InGaZnO₄ in the amorphous state, O atom (bonded to 3 In and 1 Ga; 3.74 Å from the defect) at interstitial H (charge -1; as a hydroxyl; nearest metals Ga at 2.4 Å, Ga at 2.5 Å, Zn at 2.8 Å, Ga at 2.9 Å and Ga at 3.1 Å) by r2SCAN (remark: such values missed their lab check; a learned potential made the glass; metals trap two of the electrons, and in HSE06 such forms are almost never as stable as charge +1; the sign means little, as η is near 1) → C_Q (e²qQ/h) of ¹⁷O -1.82 MHz, EFG tensor asymmetry 0.93